Crystal & Symmetry & System & Theory & Remark & Result \\
\hline
TaLa2LiO6 & R-3 & - & HISS+SOC & - & theoretical direct band gap 6.534 eV; hole effective mass (harmonic mean over directions) 1.301 mₑ \\
Ga4Al2N2P3As & P1 & - & DFT (PBEsol) & - & theoretical bandgap energy 0.0 eV \\
Ti5Pt5Ge3Si2 & Imm2 & neutral Pt-on-Si antisite, 30-atom cell & hybrid DFT (HSE06) & doubtful: the moment doesn't fit the electron count, so bands are partly filled on this k-mesh & theoretical widest band gap in the vicinity of the Fermi level 0.845 eV; theoretical occupied-unoccupied gap 0.000 eV; total spin moment per cell 1 μB; maximum atom-resolved spin moment 0.195 μB \\
In2TeMoO8(010) surface & Cmmm & 6.9-Å-thick slab & DFT (r2SCAN) & - & γ_surf 0.3 J m-2 \\
Pd2Ca4N & I4/mmm & - & DFT-LDA & - & DOS near EF (about ±0.4 eV) 0.427 states/eV per atom \\
InYSe3 & R3m & freestanding sheet, thickness of 3 layers & HSE06+D3(BJ) & doubtful & work function 4.4 eV \\
Sn3GeSi2N8 & R3m & neutral Sn-on-Si antisite (4-fold site), 28-atom cell & evGW@r²SCAN & - & theoretical widest band gap in the vicinity of the Fermi level 2.472 eV; theoretical occupied-unoccupied gap 2.472 eV \\
Au4Mn3 & I4/mmm & - & DFT (r2SCAN) & not the ground state & V/N 17 A^3/atom \\
Cu3Ag2Co3 & Cm & neutral cobalt antisite on the silver site (site 2 of 2), 24-atom host supercell & DFT (r2SCAN) & - & DOS near EF (about ±0.4 eV) 0.600 states/eV per atom; spin polarization ratio near the Fermi energy -56.26 %; total spin moment per cell 18.49 μB; maximum atom-resolved spin moment 1.971 μB \\
IrLi5O4 & C2/m & neutral interstitial hydrogen atom, 30-atom host supercell & DFT (PBEsol) & - & max. displacement of host atoms 0.193 Å \\
MnSb2S4 & P-1 & chlorine-on-sulfur substitution (site 2 of 4), on 1 of 16 sublattice sites & DFT-LDA & not the ground state; doubtful: the moment doesn't fit the electron count, so bands are partly filled on this k-mesh & total spin moment per cell 19.98 μB; maximum atom-resolved spin moment 4.623 μB \\
Fe4MnHf5 & P4/mmm & - & r²SCAN+rVV10 & - & total magnetic moment per atom 0.0 μB/atom \\